Computed values

| crystal | theory | remark | log₁₀(k_−1/s⁻¹), reverse step, per site with θ = 1 for each reacting adsorbate, T = 300 °C |
|---|---|---|---|
| the reaction Pt(MeCp)(CH3)2* → Pt(CH3)2* + (MeCp)* on Si-terminated PtSi(011) (axes b < a < c) | harmonic transition-state theory on optB88-vdW//rev-vdW-DF2 | the same calculation in rev-vdW-DF2 missed its lab check on barriers; a pose with a barely broken bond is lower; the barrier may be far too high, as the path may not begin at the reactant's lowest pose | 1.3 |